DFT results

Bi2O2(SO3) in P1
functional: r2SCAN+rVV10
bulk modulus: 56 GPa

CoRuAlSi in P4/nmm
functional: DFT-r2SCAN
bulk modulus: 237 GPa

Dy10TiSi9O34 in Cm
functional: DFT-r2SCAN
bulk modulus: 143 GPa

Pd5Cd in C2/m
functional: DFT-r2SCAN
bulk modulus: 161 GPa

Mg6SnSe8 in Fm-3m
functional: r2SCAN+rVV10
bulk modulus: 58 GPa

LaGa6 in Cmcm
functional: DFT-r2SCAN
bulk modulus: 68 GPa

LiYMgBN3 in P3m1
functional: DFT-r2SCAN
bulk modulus: 117 GPa

BaCu11Al2 in Ibam
functional: DFT-r2SCAN
bulk modulus: 106 GPa

CsIr2Al9 in I41/amd
functional: DFT-r2SCAN
bulk modulus: 93 GPa

ordered inverse spinel Mg2MnO4
functional: DFT-r2SCAN
bulk modulus: 168 GPa

VRuSi in Pnma
functional: DFT-r2SCAN
bulk modulus: 202 GPa

CaPb2Bi2 in R-3m
functional: DFT-PBEsol
bulk modulus: 34 GPa